DFT results

| Formula | Case | Functional | Shortest Al-Ni distance (adsorbate Al, surface Ni) [angstrom] | Shortest bond between an Al atom of the adsorbate and an Al atom of the surface [angstrom] | Shortest H-Ni distance (adsorbate H, surface Ni) [angstrom] | Largest C-C bond length inside the adsorbate [angstrom] | Intramolecular Al–O bond length of the adsorbed species [angstrom] | Intramolecular C–O bond length of the adsorbed species [angstrom] |
|---|---|---|---|---|---|---|---|---|
| AlH(acac) adsorbed on Al/Ni-terminated NiAl(110) | acac: acetylacetonate | rev-vdW-DF2 | 2.38 | 2.86 | 1.59 | 1.49 | 1.83 | 1.30 |